First-principles data

r2SCAN molecular dynamics predicts that the recoil ejection of HfF from the surface of fluorinated monoclinic HfO2(001), with 7.6 bridging F per nm², then modified (added HF: 0.9 per nm²) (outward normal recoil of the entire HfF group, E = 14.12 eV (4 Hf-O + 2 Hf-F bonds to the substrate, Hf depth 1.74 Å from the topmost atom), 1.06 nm² lateral cell, 0 K, 1 trajectory, ejected fragment = kicked atoms + ligands carried along − any that split off) (remark: may be off, as the trajectory didn't conserve energy well) has a rise of the departing fragment (at 155.8 fs) of 3.51 Å, a rise of the departing fragment (at 193.3 fs) of 4.02 Å, a rise of the departing fragment (at 226.3 fs) of 4.50 Å, a rise of the departing fragment (at 259.3 fs) of 5.01 Å, a rise of the departing fragment (at 295.3 fs) of 5.52 Å and a rise of the departing fragment (at 337.29 fs) of 6.00 Å.